DFT results

PBEsol gives Tl on the Ga site (Tl_Ga) (4-fold site) in Ga3ZnRh4Sr2 (C222, orthorhombic) (1-in-9 replacement) a substitution energy of 1.1 eV.
PBEsol gives Al on the B site (Al_B) (site 1 of 3) in MoW2NbB4 (Amm2, orthorhombic) (1-in-12 replacement) a substitution energy of 3.1 eV.
PET-OMat-S (machine-learned potential) predicts that Cd substituting for Al (next to 6 Al, 4 Ni and 4 Ru) in RuRhNiAl3 (P4mm) (1 in 12) has a substitution energy of 2.4 eV.
LDA predicts that In on the vanadium site (In_V) in AuPdV2S4 (P-3m1, trigonal) (1-in-8 replacement) (remark: doubtful: it includes the strain energy of another functional's geometry) has a substitution energy of 5.8 eV.
HSE06 predicts that Ga on the Sn site (Ga_Sn) (next to 3 Ge and 1 Sn) in Sn5SiGe6 (P1, triclinic) (1-in-10 replacement) (remark: doubtful: it includes the strain energy of another functional's geometry) has a substitution energy of 0.0 eV.
SevenNet-l3i5 (machine-learned potential) predicts that Sb on the S site (Sb_S) (next to 3 Mo) in MoWSTe3 (P3m1, trigonal) (1-in-6 replacement) (remark: doubtful: it includes the strain energy of another functional's geometry) has a substitution energy of 1.0 eV.
r2SCAN+rVV10 predicts that Au on the Si site (Au_Si) in Nb3Si2 (P4/mbm, tetragonal) (1-in-12 replacement) has a substitution energy of 1.3 eV.
HSE06 predicts that Au substituting for Pt in Hf5Co2Pt (Fmmm) (1 in 4) (remark: doubtful: it relaxed to a cell whose proportions differ from the given one's by over 8%) has a substitution energy of 1.6 eV.